Calculated properties

## Pt1 Y1 Zn1 (Cmcm, no. 63)
r2SCAN results
cell volume per atom: 19.4 Å3/atom